Simulation summary

HSE06 on r2SCAN geometries run on amorphous InGaZnO4 of low density (4.75 g/cm³), O atom (bonded to 1 In, 1 Ga and 1 Zn; 3.62 Å from the defect) at an O vacancy holding one H (charge +1; as H on metal; the missing O was bonded to 3 In; nearest metals In at 2.2 Å, In at 2.2 Å, In at 3.0 Å, Zn at 3.2 Å and In at 3.7 Å) (remark: such values missed their lab check; a learned potential made the glass) finished: C_Q (e²qQ/h) of ¹⁷O = 5.23 MHz